DFT results

formula	system	method	remark	result
monoclinic (P21/c) HfO2 with In on 6.25% of the cation sites and compensating vacancies on 1.56% of the O sites	clamped to the polar phase's (001) plane at -2% biaxial strain, in its own lowest orientation, one quasi-random Hf30In2O63 cell	HSE06 on r²SCAN+rVV10 geometries	not checked against measurements	highest filled level relative to the polar Pca21 film's (aligned at the anions) -0.11 eV; lowest empty level relative to the polar Pca21 film's (aligned at the anions) -0.18 eV
reaction Cu(P(CH3)3)(Cp)* → Cu(cyclo[CCHCHCHCH])(P(CH3)3)* + H* on Al-terminated θ-CuAl2(001) precovered with 3.3 (Cp) per nm²	cell cross-section 1.83 nm^2	r²SCAN+rVV10//rev-vdW-DF2	the same calculation in rev-vdW-DF2 missed its lab check on clean surfaces' barriers; the surface itself rearranges; the layer rearranges into a higher form than its reference, and a lower one may exist; the search may have missed a lower arrangement of the layer; any barrier to entering the layer is left out	energy of the transition state relative to the gas-phase reactant 0.28 eV
an extra Cl atom in amorphous Ta4N	in one cell, at the most stable site, with nearby atoms Ta 2.42, Ta 2.48, Ta 2.48, Ta 2.49, Ta 2.63, N 2.70, Ta 2.74 Å away	r2SCAN meta-GGA	a most stable site has a host atom moved to another place, and a lower one may have been missed; a learned potential made the glass	Bader charge of Cl -0.97 e; rough partial volume of Cl 13.2 Å³; largest displacement of a host atom (one of N) 2.95 Å
abstraction reaction SiH$_{2}$I$_{2}$ + GeH$_{3}$ → SiH$_{2}$I + GeH$_{3}$I in the gas phase	-	ωB97X-D3(BJ)	-	Ge-I distance (new bond in the second product) 2.49 Å; Ge-I Mayer bond order (new bond in the second product) 1.04; Hirshfeld charge on the Ge in the second product 0.27 e